HSE06 run on C in place of Si at the interface of TiSi(101) on Si(001), 1.69×10¹⁴ per cm² (remark: another sort of site lies lower; a lone dopant may differ; an idealized interface; the same calculation in r2SCAN failed its lab check) finished: barrier height for electrons (ΦB,n) = 0.61 eV, p-type SBH = 0.55 eV
r2SCAN+rVV10 with HSE06 band edges run on molybdenum disulfide monolayer supported on iridium(100) (remark: this method failed a lab check: a barrier's change between two contacts, against spectra) finished: ΦBn = 0.855 eV, ΦBp = 1.222 eV
r2SCAN with hybrid band edges run on 4H-SiC covered by a-B₀.₆Mg₀.₄O₁.₃ (remark: a learned potential made the glass; this method failed a lab check: barrier for electrons) finished: conduction band discontinuity (B₀.₆Mg₀.₄O₁.₃ minus 4H-SiC) = 1.916 eV
r2SCAN with HSE06 band edges run on Pd5In3 on ZnO(0001) (remark: this method failed its lab check) finished: ΦBn = 0.15 eV, ΦBp = 2.35 eV
r2SCAN with hybrid band edges run on SiGe covered by a-Ta₀.₇Y₀.₃O₂.₂ (remark: a learned potential made the glass; this method failed its lab check) finished: conduction band discontinuity (Ta₀.₇Y₀.₃O₂.₂ minus SiGe) = 1.37 eV, valence band discontinuity (barrier for holes from SiGe into Ta₀.₇Y₀.₃O₂.₂) = 3.604 eV
r2SCAN with HSE06 band edges run on Au₃Cu/6H-SiC(000-1) stack (remark: this method failed its lab check) finished: ΦBn = 1.29 eV, ΦBp = 1.62 eV
r2SCAN with HSE06 band edges run on Ru on Si(111) finished: ΦBn = 0.60 eV, ΦBp = 0.52 eV; vs expt.: Ru on Si: Schottky barrier for electrons 0.76 eV (300 K, n-type, highest reported value)
r2SCAN with HSE06 band edges run on palladium diarsenide/AlGaN₂(0001) stack (remark: this method failed its lab check) finished: ΦBn = 0.96 eV, ΦBp = 3.23 eV